Calculated properties

| Compound | Space group | Functional | Bulk modulus [GPa] |
|---|---|---|---|
| CrCoB | Pnma | DFT (r2SCAN) | 222 |
| Th₃Sb₂Te | Immm | DFT (r2SCAN) | 83 |